DFT results

first-order saddle point on the gas-phase ligand-exchange pathway from BBr3 + Al(CH3)2Cl to BBr2Cl + Al(CH3)2Br, step 1 of 2 on the singlet surface by ωB97X-D3(BJ) => separation of the aluminum and bromine atoms between which the reaction forms a bond 2.66 Å, MBO of the Al–Br bond that forms in the reaction 0.35